Relaxed structures from a DFT study of Sb on As's site at the Ga core of the perfect 60° dislocation in GaAs (F-43m)

They can include metastable forms and reference structures, such as a clean host or a free molecule. Learned potentials proposed many of the starting structures, and made any amorphous part.

The defect in the dipole's cell (As287Ga288Sb), relaxed in r2SCAN:
576
Lattice="18.9511 -19.7375 -0.8986 22.6495 19.7375 0.508 0 0 16.0337" pbc="T T T"
As 24.813 -0.393 -0.246
Ga 25.262 -2.821 -0.086
As 22.987 -3.708 -0.007
Ga 18.333 -2.879 -0.002
Ga 23.184 -6.174 0.139
As 16.099 -3.754 0.086
As 20.647 -16.861 0.21
Ga 23.027 -16.028 0.206
As 23.19 -13.562 0.236
As 25.609 -10.283 0.231
Ga 20.927 -9.454 0.223
As 20.875 -6.992 0.164
As 27.973 -6.956 0.192
Ga 16.27 -6.193 0.223
As 30.383 -3.427 0.169
Ga 16.126 -16.034 0.268
As 16.277 -13.58 0.327
Ga 25.555 -12.772 0.251
Ga 18.581 -12.741 0.266
As 18.624 -10.285 0.267
Ga 27.964 -9.466 0.259
Ga 30.308 -5.992 0.275
Ga 14.072 -9.477 0.386
As 14.014 -7.056 0.39
Ga 11.644 -3.019 0.416
As 11.137 -0.644 0.381
As 11.789 -10.283 0.512
Ga 32.902 -2.738 0.481
Ga 9.475 -6.369 0.621
As 7.162 -7.048 0.726
As 9.47 -3.987 0.745
As 40.428 -0.436 0.664
As 33.51 -0.315 0.737
Ga 35.918 0.448 0.693
As 36.464 2.871 0.838
Ga 5.17 -2.857 0.876
Ga 1.199 0.442 1.048
Ga 32.149 3.984 1.009
Ga 34.45 7.051 0.961
As 5.708 -0.441 1.073
Ga 8.133 0.329 1.067
As 8.823 2.74 1.139
As 29.909 3.143 1.144
As 32.137 6.37 1.061
Ga 27.562 7.079 1.24
Ga 29.815 10.282 1.164
Ga 11.359 3.446 1.266
As 11.317 5.996 1.251
Ga 13.651 6.921 1.327
As 13.659 9.444 1.276
As 27.522 9.499 1.258
Ga 16.003 10.272 1.35
Ga 25.332 13.59 1.341
Ga 25.445 3.747 1.413
As 18.405 6.154 1.408
As 25.313 6.191 1.353
Ga 20.71 6.986 1.404
As 20.669 9.447 1.377
Ga 22.973 10.283 1.352
As 23.028 12.739 1.381
As 16.066 12.761 1.355
Ga 18.426 13.559 1.397
As 25.503 16.041 1.42
As 14.446 -0.544 1.545
As 16.252 2.835 1.463
As 23.209 2.867 1.506
Ga 18.553 3.688 1.492
As 18.626 16.023 1.458
Ga 20.999 16.865 1.466
Ga 16.674 0.386 1.669
Ga 23.612 0.427 1.736
As 21.359 -0.437 1.75
As 28.302 -0.336 1.781
As 19.518 -3.715 2.025
Ga 21.792 -2.876 1.984
Sb 26.617 -3.655 2.058
Ga 14.931 -2.93 2.071
Ga 29.088 -2.728 2.133
Ga 30.276 0.949 2.075
Ga 19.537 -16.026 2.223
Ga 22.035 -12.746 2.241
As 22.082 -10.284 2.23
Ga 24.41 -9.48 2.226
As 17.423 -7.013 2.228
As 24.374 -7.012 2.163
Ga 26.727 -6.271 2.195
Ga 19.7 -6.17 2.16
As 17.201 -16.884 2.259
As 19.706 -13.57 2.263
Ga 15.185 -12.727 2.346
As 29.121 -10.327 2.295
Ga 17.486 -9.459 2.277
As 31.483 -6.889 2.309
As 15.202 -10.293 2.375
Ga 12.871 -6.264 2.412
As 12.749 -3.852 2.399
Ga 10.641 -9.519 2.539
Ga 33.86 -6.118 2.455
As 34.022 -3.633 2.506
As 10.614 -7.121 2.598
Ga 36.456 -2.861 2.569
As 36.972 -0.43 2.687
Ga 39.354 0.421 2.677
Ga 6.074 -6.207 2.754
Ga 8.46 -3.096 2.791
Ga 32.577 0.735 2.784
As 6.158 -3.776 2.855
Ga 35.469 3.794 2.863
As 35.543 6.215 2.944
As 2.271 -0.415 3.046
As 33.179 3.091 2.98
As 9.046 -0.729 3.093
Ga 4.649 0.435 3.076
As 5.206 2.862 3.107
Ga 7.655 3.617 3.138
Ga 30.998 7.12 3.089
As 30.966 9.52 3.147
Ga 28.758 3.915 3.168
As 7.761 6.108 3.162
As 28.717 6.32 3.229
Ga 10.142 6.883 3.235
As 12.669 2.703 3.309
As 24.113 9.459 3.348
Ga 12.488 10.315 3.26
Ga 26.394 10.308 3.278
As 26.426 12.743 3.328
Ga 13.148 0.233 3.428
As 26.598 2.916 3.422
Ga 14.988 3.636 3.424
As 14.879 6.122 3.356
As 21.881 6.166 3.413
Ga 17.205 6.967 3.399
Ga 24.16 7.01 3.362
As 17.18 9.445 3.362
Ga 19.508 10.266 3.381
As 19.572 12.732 3.399
Ga 21.902 13.566 3.395
Ga 24.433 16.89 3.44
As 19.764 2.86 3.522
Ga 22.035 3.711 3.494
As 22.099 16.024 3.46
As 17.897 -0.445 3.721
Ga 20.156 0.414 3.716
Ga 27.047 0.498 3.727
As 24.81 -0.4 3.802
As 22.985 -3.708 4.038
Ga 18.333 -2.879 4.006
As 16.098 -3.754 4.093
Ga 25.259 -2.824 4.125
As 20.647 -16.861 4.219
Ga 23.027 -16.029 4.216
As 23.19 -13.563 4.245
As 25.608 -10.283 4.241
Ga 20.927 -9.454 4.232
As 20.875 -6.993 4.172
As 27.973 -6.956 4.238
Ga 16.269 -6.194 4.232
Ga 23.184 -6.175 4.153
As 30.379 -3.429 4.223
Ga 16.126 -16.034 4.278
As 16.277 -13.58 4.336
Ga 25.555 -12.773 4.262
Ga 18.581 -12.741 4.275
As 18.623 -10.286 4.276
Ga 27.962 -9.466 4.293
Ga 30.31 -5.997 4.283
Ga 14.071 -9.479 4.395
As 14.013 -7.058 4.399
Ga 11.644 -3.019 4.424
As 11.137 -0.644 4.389
As 11.786 -10.287 4.52
Ga 32.897 -2.737 4.515
Ga 9.475 -6.369 4.63
As 7.162 -7.048 4.734
As 40.427 -0.435 4.673
As 33.507 -0.312 4.747
Ga 35.916 0.449 4.702
As 9.47 -3.987 4.753
As 36.464 2.871 4.847
Ga 5.17 -2.857 4.884
Ga 32.141 3.973 5.015
Ga 34.446 7.045 4.97
As 5.708 -0.441 5.082
Ga 8.133 0.329 5.075
Ga 1.198 0.442 5.057
As 8.823 2.74 5.147
As 32.133 6.361 5.069
As 29.903 3.114 5.151
Ga 29.815 10.283 5.173
Ga 11.358 3.446 5.274
As 11.317 5.996 5.26
Ga 13.651 6.921 5.336
Ga 27.561 7.081 5.251
As 13.659 9.443 5.285
As 27.522 9.5 5.267
Ga 25.332 13.59 5.349
Ga 25.444 3.746 5.421
As 18.404 6.154 5.417
As 25.314 6.191 5.362
Ga 20.709 6.987 5.413
As 20.668 9.447 5.385
Ga 16.003 10.272 5.358
Ga 22.973 10.283 5.36
As 23.028 12.739 5.389
As 16.066 12.761 5.364
Ga 18.426 13.56 5.406
As 25.503 16.041 5.428
As 16.252 2.835 5.472
As 23.203 2.879 5.52
Ga 18.553 3.688 5.501
As 18.624 16.023 5.467
Ga 20.998 16.865 5.475
As 14.445 -0.545 5.553
Ga 16.673 0.386 5.678
As 21.36 -0.436 5.763
As 28.274 -0.354 5.786
Ga 23.607 0.447 5.755
As 19.503 -3.717 6.04
Ga 21.772 -2.88 6.006
As 26.602 -3.654 6.104
Ga 14.931 -2.93 6.08
Ga 28.951 -2.763 6.135
Ga 30.269 0.909 6.077
Ga 19.539 -16.023 6.231
Ga 22.041 -12.736 6.25
As 22.094 -10.27 6.238
Ga 24.425 -9.458 6.234
As 17.421 -7.014 6.236
As 24.389 -6.98 6.173
Ga 19.698 -6.172 6.168
Ga 26.714 -6.14 6.199
As 17.203 -16.882 6.269
As 19.711 -13.564 6.272
As 29.125 -10.335 6.313
Ga 17.484 -9.46 6.285
As 31.481 -6.889 6.321
Ga 15.183 -12.728 6.355
As 15.2 -10.295 6.384
Ga 12.871 -6.265 6.421
As 12.748 -3.852 6.407
Ga 10.64 -9.52 6.548
Ga 33.859 -6.122 6.465
As 34.028 -3.637 6.521
As 10.614 -7.122 6.606
Ga 36.46 -2.86 6.581
As 36.971 -0.429 6.696
Ga 39.354 0.422 6.687
Ga 6.074 -6.207 6.763
Ga 8.459 -3.096 6.799
Ga 32.573 0.733 6.794
As 6.158 -3.776 6.863
Ga 35.465 3.791 6.871
As 33.173 3.089 6.989
As 35.541 6.213 6.952
As 9.046 -0.729 7.101
As 2.271 -0.415 7.055
Ga 4.649 0.435 7.085
As 5.206 2.861 7.116
Ga 7.655 3.616 7.147
Ga 30.997 7.117 7.097
Ga 28.76 3.907 7.174
As 7.762 6.107 7.172
As 28.718 6.314 7.236
Ga 10.143 6.877 7.247
As 30.965 9.518 7.154
As 12.668 2.703 7.317
Ga 12.49 10.315 7.27
Ga 26.393 10.309 7.287
As 26.425 12.744 7.336
Ga 13.147 0.233 7.436
As 26.596 2.916 7.431
Ga 14.987 3.636 7.432
As 14.879 6.122 7.364
As 21.879 6.169 7.424
Ga 17.205 6.968 7.407
Ga 24.16 7.01 7.37
As 17.18 9.445 7.371
As 24.113 9.459 7.356
Ga 19.508 10.267 7.389
As 19.572 12.732 7.407
Ga 21.902 13.566 7.403
Ga 24.434 16.89 7.448
As 19.762 2.861 7.531
Ga 22.032 3.716 7.507
As 22.099 16.024 7.469
As 17.895 -0.444 7.73
Ga 20.153 0.414 7.724
Ga 27.039 0.5 7.737
As 24.819 -0.431 7.792
As 23.012 -3.707 8.031
Ga 18.325 -2.879 8.02
As 16.093 -3.755 8.104
Ga 25.319 -2.869 8.051
As 20.648 -16.86 8.227
Ga 23.028 -16.026 8.224
As 25.609 -10.277 8.249
Ga 20.929 -9.453 8.24
As 20.874 -6.992 8.181
As 27.96 -6.924 8.226
Ga 16.268 -6.195 8.24
Ga 23.18 -6.17 8.16
As 30.339 -3.434 8.208
Ga 16.125 -16.034 8.286
As 16.277 -13.58 8.344
As 23.191 -13.559 8.253
Ga 25.556 -12.769 8.269
Ga 18.582 -12.74 8.283
As 18.625 -10.285 8.284
Ga 27.956 -9.445 8.29
Ga 30.301 -5.992 8.292
Ga 14.07 -9.48 8.404
As 14.012 -7.058 8.407
Ga 11.642 -3.019 8.431
As 11.137 -0.645 8.397
As 11.786 -10.288 8.529
Ga 32.88 -2.737 8.513
Ga 9.475 -6.37 8.638
As 7.162 -7.049 8.742
As 40.429 -0.435 8.681
Ga 35.914 0.448 8.712
As 9.469 -3.988 8.761
As 33.501 -0.314 8.756
Ga 5.17 -2.857 8.893
As 36.462 2.87 8.855
Ga 32.139 3.972 9.025
Ga 34.445 7.045 8.978
As 5.708 -0.441 9.09
Ga 8.133 0.328 9.084
Ga 1.2 0.443 9.065
As 32.132 6.36 9.078
As 8.824 2.74 9.156
As 29.902 3.113 9.161
Ga 29.814 10.282 9.181
Ga 11.359 3.444 9.284
As 11.318 5.994 9.271
Ga 13.652 6.921 9.345
Ga 27.561 7.078 9.257
As 13.66 9.443 9.295
As 27.522 9.497 9.274
Ga 25.443 3.746 9.429
As 18.404 6.154 9.425
As 25.313 6.191 9.37
Ga 20.708 6.99 9.422
As 20.668 9.449 9.394
Ga 16.004 10.271 9.367
Ga 22.974 10.283 9.368
As 23.028 12.739 9.397
As 16.067 12.76 9.373
Ga 18.427 13.558 9.415
Ga 25.332 13.591 9.357
As 25.504 16.042 9.436
As 16.25 2.835 9.48
As 23.207 2.865 9.521
Ga 18.551 3.689 9.509
As 18.627 16.022 9.477
Ga 21.001 16.865 9.484
As 14.443 -0.545 9.561
Ga 16.671 0.387 9.686
As 21.361 -0.439 9.767
As 28.274 -0.356 9.792
Ga 23.616 0.425 9.75
As 19.515 -3.716 10.042
Ga 21.79 -2.881 10.003
As 26.607 -3.658 10.08
Ga 14.925 -2.93 10.088
Ga 28.95 -2.769 10.14
Ga 30.267 0.908 10.088
Ga 19.54 -16.022 10.239
As 22.095 -10.268 10.246
Ga 24.425 -9.454 10.243
As 17.421 -7.014 10.245
As 24.39 -6.977 10.179
Ga 19.698 -6.17 10.176
Ga 26.718 -6.139 10.205
As 17.203 -16.882 10.276
As 19.712 -13.564 10.28
Ga 22.042 -12.734 10.258
As 29.121 -10.322 10.312
Ga 17.485 -9.46 10.293
As 31.478 -6.887 10.326
Ga 15.183 -12.728 10.363
As 15.2 -10.294 10.392
Ga 12.87 -6.265 10.429
As 12.744 -3.853 10.416
Ga 33.856 -6.121 10.472
As 34.019 -3.636 10.522
Ga 10.639 -9.52 10.556
As 10.613 -7.123 10.615
Ga 36.456 -2.86 10.586
As 36.973 -0.43 10.703
Ga 39.356 0.423 10.694
Ga 6.074 -6.207 10.771
Ga 8.46 -3.096 10.808
Ga 32.57 0.733 10.807
As 6.158 -3.776 10.871
Ga 35.464 3.791 10.88
As 33.172 3.088 10.998
As 35.541 6.213 10.961
As 9.047 -0.729 11.11
As 2.272 -0.414 11.063
Ga 4.65 0.436 11.093
As 5.207 2.863 11.124
Ga 30.996 7.118 11.105
Ga 7.655 3.617 11.155
Ga 28.76 3.908 11.183
As 7.762 6.11 11.179
As 28.717 6.315 11.244
As 30.965 9.519 11.163
As 12.67 2.7 11.326
Ga 10.141 6.885 11.252
Ga 12.489 10.318 11.277
Ga 26.393 10.309 11.294
As 26.426 12.744 11.344
Ga 13.147 0.232 11.445
As 26.596 2.917 11.439
Ga 14.987 3.635 11.441
As 14.879 6.122 11.373
As 21.88 6.166 11.429
Ga 17.206 6.967 11.416
Ga 24.16 7.01 11.378
As 17.181 9.444 11.379
As 24.113 9.458 11.365
Ga 19.509 10.266 11.399
As 19.574 12.731 11.416
Ga 21.903 13.566 11.411
As 19.763 2.86 11.537
Ga 22.035 3.712 11.507
As 22.102 16.023 11.476
Ga 24.436 16.89 11.456
As 17.895 -0.444 11.736
Ga 20.154 0.413 11.729
Ga 27.039 0.501 11.741
As 24.819 -0.43 11.795
As 23.012 -3.706 12.035
Ga 18.326 -2.879 12.019
Ga 25.319 -2.87 12.024
As 16.093 -3.755 12.108
As 20.648 -16.859 12.235
Ga 23.028 -16.026 12.232
Ga 20.929 -9.453 12.248
As 20.874 -6.992 12.188
As 27.961 -6.923 12.234
Ga 16.267 -6.194 12.248
Ga 23.18 -6.17 12.166
As 30.341 -3.434 12.215
Ga 16.126 -16.034 12.294
As 23.191 -13.559 12.262
Ga 25.556 -12.769 12.278
Ga 18.582 -12.74 12.291
As 18.625 -10.285 12.292
As 25.609 -10.277 12.257
Ga 27.956 -9.445 12.297
Ga 30.302 -5.992 12.299
As 16.278 -13.58 12.352
Ga 14.07 -9.479 12.411
As 14.012 -7.058 12.415
Ga 11.643 -3.019 12.442
As 11.137 -0.645 12.407
As 11.786 -10.287 12.537
Ga 32.884 -2.736 12.52
Ga 9.475 -6.369 12.647
As 40.43 -0.435 12.689
Ga 35.918 0.447 12.719
As 7.162 -7.048 12.751
As 9.469 -3.987 12.77
As 33.507 -0.314 12.765
Ga 5.17 -2.857 12.901
As 36.464 2.87 12.863
Ga 32.139 3.974 13.034
Ga 34.446 7.045 12.986
As 5.708 -0.441 13.098
Ga 8.133 0.328 13.092
Ga 1.2 0.443 13.073
As 32.132 6.362 13.086
As 8.824 2.74 13.163
As 29.903 3.114 13.169
Ga 29.814 10.283 13.189
Ga 11.359 3.444 13.29
As 11.319 5.994 13.273
Ga 27.561 7.081 13.264
As 13.66 9.444 13.301
As 27.522 9.5 13.282
Ga 25.445 3.746 13.438
As 18.405 6.154 13.434
As 25.314 6.191 13.378
Ga 13.652 6.921 13.353
Ga 20.71 6.985 13.43
As 20.669 9.446 13.403
Ga 16.004 10.271 13.374
Ga 22.974 10.283 13.377
As 23.028 12.739 13.406
As 16.067 12.759 13.379
Ga 18.427 13.559 13.422
Ga 25.332 13.59 13.366
As 25.504 16.041 13.445
As 16.252 2.835 13.488
As 23.206 2.874 13.525
Ga 18.553 3.688 13.517
As 18.63 16.022 13.48
Ga 21.002 16.865 13.49
As 14.445 -0.545 13.57
Ga 16.673 0.386 13.694
Ga 23.61 0.442 13.747
As 21.36 -0.436 13.772
As 28.275 -0.351 13.798
As 19.504 -3.717 14.043
Ga 21.773 -2.881 14
As 26.6 -3.655 14.056
Ga 14.931 -2.93 14.097
Ga 28.948 -2.762 14.141
Ga 30.272 0.908 14.094
Ga 19.54 -16.022 14.248
As 24.389 -6.98 14.185
Ga 19.698 -6.171 14.184
Ga 26.714 -6.14 14.212
As 17.204 -16.882 14.284
As 19.711 -13.564 14.288
Ga 22.041 -12.735 14.267
As 22.094 -10.27 14.255
As 29.126 -10.336 14.311
Ga 17.484 -9.46 14.301
Ga 24.425 -9.458 14.252
As 17.421 -7.014 14.253
As 31.481 -6.887 14.333
Ga 15.183 -12.728 14.371
As 15.2 -10.294 14.4
Ga 12.871 -6.264 14.438
As 12.749 -3.852 14.425
Ga 33.86 -6.122 14.478
As 34.035 -3.638 14.522
Ga 10.641 -9.519 14.564
As 10.615 -7.121 14.623
Ga 36.465 -2.861 14.59
As 36.975 -0.429 14.711
Ga 39.356 0.422 14.702
Ga 6.074 -6.207 14.78
Ga 8.46 -3.096 14.817
Ga 32.574 0.734 14.813
As 6.158 -3.776 14.88
Ga 35.465 3.791 14.888
As 33.173 3.09 15.007
As 35.541 6.213 14.969
As 9.046 -0.729 15.118
As 2.271 -0.415 15.071
Ga 4.649 0.435 15.101
As 5.206 2.861 15.132
Ga 30.998 7.12 15.113
Ga 7.655 3.616 15.162
Ga 28.76 3.914 15.189
As 7.762 6.107 15.186
As 30.966 9.521 15.171
As 12.669 2.702 15.334
As 28.718 6.32 15.25
Ga 10.143 6.877 15.256
Ga 12.49 10.316 15.284
Ga 26.394 10.308 15.303
As 26.6 2.919 15.449
Ga 14.988 3.636 15.449
As 14.879 6.122 15.381
As 21.882 6.164 15.439
Ga 17.206 6.967 15.424
Ga 24.161 7.01 15.387
As 17.18 9.445 15.388
As 24.113 9.458 15.373
Ga 19.509 10.266 15.406
As 19.573 12.731 15.424
As 26.426 12.743 15.353
Ga 21.902 13.566 15.42
Ga 13.148 0.233 15.453
As 19.764 2.861 15.547
Ga 22.037 3.708 15.52
As 22.099 16.024 15.485
Ga 24.434 16.89 15.465
As 17.897 -0.445 15.745
Ga 20.156 0.414 15.736
Ga 27.053 0.503 15.756
